DFT results

[r²SCAN with semicore states] a-InGaZnO4 (cooling rate 3 K/ps), Zn atom (bonded to 6 O at 2.04 to 2.46 Å), quenched, defect-free, sample ID 8 (remark: such values missed their lab check; a learned potential made the glass): ⁶⁷Zn quadrupole coupling C_Q (eQV_zz/h) = -12.8 MHz